{"compound": "hexagonal Co3N", "method": "PBEsol+SOC", "net magnetic moment μ [Bohr magnetons per atom]": 0.62}
{"compound": "CoFeO3", "space_group": "R3c", "method": "rVV10", "net magnetic moment μ [Bohr magnetons per atom]": 0.00}
{"compound": "LuMn2Ge2", "space_group": "No. 69", "method": "AM05", "net magnetic moment μ [Bohr magnetons per atom]": 0.75}
{"compound": "Fe3Zn", "space_group": "No. 65", "method": "DFT-r2SCAN", "net magnetic moment μ [Bohr magnetons per atom]": 1.92}
{"compound": "MoMn2Al", "space_group": "No. 225", "system": "under biaxial strain of -3% in the (001) plane", "method": "LAK", "remark": "doubtful", "net magnetic moment μ [Bohr magnetons per atom]": 1.35}
{"compound": "SrCuF4", "space_group": "No. 140", "method": "PBEsol+SOC", "net magnetic moment μ [Bohr magnetons per atom]": 0.17}
{"compound": "Ba2SrRuO6", "space_group": "I4/m", "system": "-0.5% biaxial strain in the (001) plane", "method": "SOGGA11", "remark": "not the ground state", "net magnetic moment μ [Bohr magnetons per atom]": 0.20}
{"compound": "CoB2O4", "space_group": "No. 15", "method": "DFT-r2SCAN", "remark": "not the ground state", "net magnetic moment μ [Bohr magnetons per atom]": 0.43}
{"compound": "ZrVI6", "space_group": "No. 162", "method": "r2SCAN+D3(BJ)", "remark": "not the ground state", "net magnetic moment μ [Bohr magnetons per atom]": 0.38}
{"compound": "Ni6Au3Zn2Cu", "space_group": "C2/m", "method": "vdW-DF-cx", "net magnetic moment μ [Bohr magnetons per atom]": 0.06}
{"compound": "SrMn2Sb2", "space_group": "P-3m1", "system": "+1% biaxial strain in the (0001) plane", "method": "DFT-PBEsol", "remark": "not the ground state", "net magnetic moment μ [Bohr magnetons per atom]": 1.36}
{"compound": "Fe3Cu3Sb2As", "space_group": "No. 174", "method": "PBEsol+SOC", "remark": "not the ground state", "net magnetic moment μ [Bohr magnetons per atom]": 0.88}
{"compound": "Mn2Al2SiGe", "space_group": "Imma", "method": "DFT-HSE06", "net magnetic moment μ [Bohr magnetons per atom]": 1.14}
{"compound": "Mn3PtAs", "space_group": "P-4m2", "method": "r2SCAN+SOC", "net magnetic moment μ [Bohr magnetons per atom]": 0.00}
{"compound": "CdLa2VO6", "space_group": "R-3", "system": "on the lattice of MgLa2VO6", "method": "PBEsol+U", "net magnetic moment μ [Bohr magnetons per atom]": 0.10}
{"compound": "Cu2SnSiO6", "space_group": "Pmm2", "method": "DFT-HSE06", "remark": "not the ground state", "net magnetic moment μ [Bohr magnetons per atom]": 0.20}